How well do first-principles methods describe MnCoSi (P63/mmc)?

Lattice constant a. Calculations give 3.92 Å with DFT (PBEsol). In the lab it is 4.03 Å (hexagonal Ni2In type, 1273 K).

Lattice constant c. Calculations give 4.91 Å with DFT (PBEsol). Experiment gives 5.29 Å (hexagonal Ni2In type, 1273 K).